DFT results

compound  space group  case  functional  remark  nearest-neighbour distance d_NN of Be (neighbour: P), charge 0 [Å]  Be dopant offset from the lattice site at q = 0 [Å]
InAlP2  P-4m2, No. 115  beryllium atom occupying an aluminum lattice site (BeAl)  DD-RSH-CAM  this charge state isn't settled  2.22  0.01